Computed values

When PtNiAl2 [Fm-3m] is calculated with GGA-PBEsol, the average volume per atom is 13.1 Å³/atom.